First-principles data

compound; space group; system; theory; remark; result
VO2; -; (100) film, about 9 Å thick, with Se for the outermost O; PBEsol; -; "D(E) averaged from about 0.2 eV below to about 0.2 eV above EF 0.468 states/eV per atom; electron spin polarization in an energy window around EF 74.52 %; max. atomic spin moment ms 1.047 μB"
Co2Al; P-3m1; -; r2SCAN; -; "D(E) averaged from about 0.2 eV below to about 0.2 eV above EF 0.550 states/eV per atom; electron spin polarization in an energy window around EF -36.78 %; max. atomic spin moment ms 2.180 μB"
FeBiO3(11-20); R3c; thickness t = 10.9 Å; PBEsol; "not the ground state; doubtful: the cells may differ in a second way, such as a distortion that only some of them made, so their differences needn't come from the stated change"; "D(E) averaged from about 0.2 eV below to about 0.2 eV above EF 0.509 states/eV per atom; electron spin polarization in an energy window around EF -74.27 %; max. atomic spin moment ms 3.265 μB"
V2PAsS6; Cm; -; PBE+D3(BJ); -; "D(E) averaged from about 0.2 eV below to about 0.2 eV above EF 0.511 states/eV per atom; electron spin polarization in an energy window around EF 99.85 %; max. atomic spin moment ms 1.807 μB"
Ti2ZrC(11-20); P6_3/mmc; thickness t = 4.5 Å; PBEsol; -; D(E) averaged from about 0.2 eV below to about 0.2 eV above EF 1.121 states/eV per atom
NbTiHfN3; Imm2; -; PBEsol; -; D(E) averaged from about 0.2 eV below to about 0.2 eV above EF 0.364 states/eV per atom
NbSTe; R3m; sheet, 3 layers; rSCAN; -; D(E) averaged from about 0.2 eV below to about 0.2 eV above EF 1.037 states/eV per atom
Cr(001); Im-3m; thickness t = 7.0 Å; r2SCAN; doubtful; "D(E) averaged from about 0.2 eV below to about 0.2 eV above EF 0.470 states/eV per atom; electron spin polarization in an energy window around EF 44.00 %; max. atomic spin moment ms 3.059 μB"
NiTe; -; slab cut parallel to the (10-10) plane, film thickness ~14 Å; LDA; -; D(E) averaged from about 0.2 eV below to about 0.2 eV above EF 0.631 states/eV per atom
AuCu2Al; Pmmm; (110) surface, 6.6 Å film; PBEsol; -; D(E) averaged from about 0.2 eV below to about 0.2 eV above EF 0.359 states/eV per atom
PdCo2Mn(110); P4mm; thickness t = 5.8 Å; PBE; -; "D(E) averaged from about 0.2 eV below to about 0.2 eV above EF 0.992 states/eV per atom; electron spin polarization in an energy window around EF -68.36 %; max. atomic spin moment ms 3.961 μB"
Mn2SbPSe6; R3; 2D slab, 2-layer-thick film; rVV10; -; "D(E) averaged from about 0.2 eV below to about 0.2 eV above EF 0.377 states/eV per atom; electron spin polarization in an energy window around EF 90.12 %; max. atomic spin moment ms 3.753 μB"